Computed values

According to HSE, B on Mg's site next to a vacancy of O in MgO (space group Fm-3m) (charge 0, spin 1/2, about Cs symmetry, nucleus: Mg with 5 O at 2.05 to 2.13 Å and 1 B at 2.48 Å, 2.48 Å from the atom with the most spin, mean of 2 alike) (remark: the isotropic part lacks core polarization) has a ²⁵Mg isotropic hyperfine coupling constant of -9.31 MHz and an anisotropic ²⁵Mg hyperfine coupling constant b (A∥ = a + 2b) of -0.91 MHz.
According to HSE, magnesium at the silicon position paired with a potassium interstitial in alpha-quartz SiO$_{2}$ (space group P3$_{2}$21, #154) (charge 0, spin 1/2, about C1 symmetry, nucleus: Mg with 4 O at 1.82 to 2.03 Å, part of the defect, 1.88 Å from the atom with the most spin) (remark: HSE06, which gave the structure, may spread the hole too far; the isotropic part lacks core polarization) has a ²⁵Mg isotropic hyperfine coupling constant of 3.92 MHz and an anisotropic ²⁵Mg hyperfine coupling constant b (A∥ = a + 2b) of -0.24 MHz.
At the HSE level, magnesium at the aluminum position paired with magnesium at the aluminum position in w-AlN (charge +1, spin 3/2, about C1 symmetry, nucleus: Mg with 4 N at 1.97 to 2.12 Å, part of the defect, 2.09 Å from the atom with the most spin) (remark: the isotropic part lacks core polarization) shows a ²⁵Mg isotropic hyperfine coupling constant of 6.38 MHz and an anisotropic ²⁵Mg hyperfine coupling constant b (A∥ = a + 2b) of 0.79 MHz.